crystal & symmetry & case & theory & vacuum work function [eV] \\
\hline
(10$\bar{1}$0)-oriented Pd$_6$Sn$_2$Si surface & P$\bar{6}$2m & 6.0 Å film & vdW-DF-cx & 4.5 \\
(100)-oriented Hf$_6$C$_3$N$_2$O surface & C2/m & 20.5 Å film & GGA-PBEsol & 2.6 \\
(100)-oriented FeRh$_2$Sn surface & I4/mmm & 6.1 Å film & r2SCAN meta-GGA & 4.4 \\
(100)-oriented RuSbAs surface & P2$_1$/c & 10.8 Å film & DFT-LDA & 4.6 \\
(100)-oriented WPt$_5$ surface & Cmmm & 5.8 Å film & r2SCAN meta-GGA & 5.3 \\
(110)-oriented Au$_8$Ge surface & I4/mmm & 6.2 Å film & HSE03 & 5.1 \\
NiAu$_2$Zn$_2$ & - & (001) surface slab, about 11 Å thick (on the ordered crystal's own axes) & r2SCAN meta-GGA & 4.4 \\
(100)-oriented Ti$_2$TaW$_2$Mo$_4$ surface & C2/m & 19.1 Å film & rVV10 & 4.5 \\
(010)-oriented Pt$_2$AuZn$_6$ surface & C2/m & 7.6 Å film & HSE06 hybrid DFT & 4.4 \\
(11$\bar{2}$0)-oriented Mg$_2$Y$_3$In surface & P$\bar{3}$m1 & 10.6 Å film & rev-vdW-DF2 & 3.8 \\
NiCu2Al2 & - & (0001) film, about 10 Å thick (on the ordered crystal's own axes), with Mn for the outermost Al & DFT-LDA & 4.6 \\
Y4InSnC2 & P-6m2 & (11-20) surface, 3.6 Å film & GGA-PBEsol & 2.4 \\